DFT results

formula & space group & method & density ρ [g cm⁻³] & average nearest-neighbor distance [Å] & lattice parameter along the a axis [Å] & unit-cell edge length b [Å] & unit-cell parameter c [Å] & ∠(a, c) of the conventional cell [deg] \\
\hline
Zn$_{3}$Cd$_{5}$S$_{8}$ & #8 & GGA-PBE & 4.440 & 2.437 & 26.67 & 4.046 & 7.062 & 95.32 \\